We ran r2SCAN+rVV10 on tetrakis(dimethylamido)hafnium adsorbed on a full inhibitor layer of acetic acid (bound by AcOH → C2H3O2* + ½ H2; 7.4 per nm²) on bare (110) face of tungsten (slab cell with a surface area of 1.48 nm²) and found that its shortest distance from the molecule's H to an inhibitor's O is 2.40 Å, its height of the precursor's Hf above the undisturbed layer's top heavy atom is 4.4 Å and its net Bader charge of the adsorbed molecule is 0.00 e. When bis(tert-butylimido)bis(dimethylamido)molybdenum adsorbed on a full inhibitor layer of trimethoxy(propyl)silane (bound by Si(nPr)(OMe)3 + H* → SiC5H13O2* + CH4O; 2.8 per nm²), less one molecule per cell, on a-SiO2 slab with 4.1 surface OH per nm² (slab cell with a surface area of 1.45 nm²) is calculated with r2SCAN+rVV10 (remark: one patch of a glass that a learned potential made; the slab has a lower form), the shortest distance from the molecule's H to an inhibitor's O is 2.38 Å, the height of the precursor's Mo above the undisturbed layer's top heavy atom is 0.1 Å and the net Bader charge of the adsorbed molecule is 0.03 e. We ran r2SCAN+rVV10 on tricarbonyl(1,3-cyclohexadiene)ruthenium adsorbed on a full inhibitor layer of butanal (bound by butanal → C4H7O* + ½ H2; 3.8 per nm²) on bare (0001) face of ruthenium (slab cell with a surface area of 1.57 nm²) and found that its shortest distance from the molecule's H to an inhibitor's O is 2.27 Å, its height of the precursor's Ru above the undisturbed layer's top heavy atom is 1.9 Å and its net Bader charge of the adsorbed molecule is -0.01 e. When bis(ethylcyclopentadienyl)ruthenium adsorbed on a full inhibitor layer of pivalic acid (bound by tBuCOOH + NH2* → C5H9O2* + NH3; 3.4 per nm²), less one molecule per cell, on NH2/NH-terminated amorphous Si3N4 (4.3 NH2/nm², 4.3 NH/nm²) (slab cell with a surface area of 1.16 nm²) is calculated with r2SCAN+rVV10 (remark: one patch of a glass that a learned potential made; the slab has a lower form), the shortest distance from the molecule's H to an inhibitor's O is 2.30 Å, the height of the precursor's Ru above the undisturbed layer's top heavy atom is 0.5 Å and the net Bader charge of the adsorbed molecule is 0.00 e.